silanol-terminated SiO2(101) in the α-cristobalite structure, α_OH = 4.9 OH/nm² (single silanols only), reaction O-WF5* + SiH4 → O-WHF4* + SiH3F (ligand swap with a co-reactant; following O-H* + WF6 → O-WF5* + HF; the grafted W is bonded to one O of the surface), in-plane supercell area 1.63 nm² | transition-state theory on HSE06-D3(BJ)//r²SCAN+rVV10 (remark: not checked against measurements) | log10 r (r in s⁻¹ per free site), from the gas phase at 1 Torr and 100 °C -10.1 | log10 r (r in s⁻¹ per free site), from the gas phase at 1 Torr and 200 °C -7.6 | log10 r (r in s⁻¹ per free site), from the gas phase at 1 Torr and 300 °C -6.0 | log10 r (r in s⁻¹ per free site), from the gas phase at 1 Torr and 400 °C -4.8 | log10[k(100 °C)/s⁻¹], starting from the adsorbed state -4.6 | log10[k(200 °C)/s⁻¹], starting from the adsorbed state -1.4
clean Si(001)-2×1 at an in-plane strain of −1.5%, reaction Si2H6(g) → SiH3* + SiH3* (dissociative adsorption; the two halves go to facing atoms of two dimer rows) at whichever two nearby dimer atoms give the lowest path (bare Si and bare Si), in-plane supercell area 2.29 nm² | transition-state theory on r²SCAN+rVV10 (remark: this method missed its lab check on barriers; a state with two lone dangling bonds may have a lower, spin-polarized form) | log10 r (r in s⁻¹ per free site), from the gas phase at 1 Torr and 400 °C 2.0 | log10 r (r in s⁻¹ per free site), from the gas phase at 1 Torr and 600 °C 2.1 | log10 r (r in s⁻¹ per free site), from the gas phase at 1 Torr and 800 °C 2.1 | log10 r (r in s⁻¹ per free site), from the gas phase at 1 Torr and 1000 °C 2.2 | log10[k(400 °C)/s⁻¹], starting from the adsorbed state 8.4 | log10[k(600 °C)/s⁻¹], starting from the adsorbed state 9.3
clean silicon (001) 2×1 surface with one germanium atom in the nearest like top-layer site not bonded to the site, reaction SiH2Cl2(g) → SiHCl2* + H* (dissociative adsorption) at the two atoms of one dimer (bare Si and bare Si), in-plane supercell area 2.36 nm² | transition-state theory on rev-vdW-DF2//r²SCAN+rVV10 (remark: r2SCAN+rVV10 missed its lab check on barriers) | log10 r (r in s⁻¹ per free site), from the gas phase at 1 Torr and 400 °C 2.0 | log10 r (r in s⁻¹ per free site), from the gas phase at 1 Torr and 600 °C 1.9 | log10 r (r in s⁻¹ per free site), from the gas phase at 1 Torr and 800 °C 1.8 | log10 r (r in s⁻¹ per free site), from the gas phase at 1 Torr and 1000 °C 1.8 | log10[k(400 °C)/s⁻¹], starting from the adsorbed state 9.6 | log10[k(600 °C)/s⁻¹], starting from the adsorbed state 10.1
Ge(001)-(2×1):Cl, reaction P(SiH3)3(g) + Cl* → P(SiH3)2* + SiH3Cl(g) (exchange with a surface group; the two bonds swap partners) at a surface Ge atom, in-plane supercell area 2.56 nm² | transition-state theory on ωB97M-V//r²SCAN+rVV10 (remark: not checked against measurements) | log10 r (r in s⁻¹ per free site), from the gas phase at 1 Torr and 300 °C -3.1 | log10 r (r in s⁻¹ per free site), from the gas phase at 1 Torr and 400 °C -2.8 | log10 r (r in s⁻¹ per free site), from the gas phase at 1 Torr and 500 °C -2.6 | log10[k(300 °C)/s⁻¹], starting from the adsorbed state 5.4 | log10[k(400 °C)/s⁻¹], starting from the adsorbed state 6.2 | log10[k(500 °C)/s⁻¹], starting from the adsorbed state 6.8